First-principles data

Q: What does r2SCAN give for ScV₂Al₂₀ [Fd3̄m]?
A: The bulk modulus is 103 GPa.

Q: What does r2SCAN give for Ba₃Sn₂P₄ [P2₁/c]?
A: The bulk modulus is 41 GPa.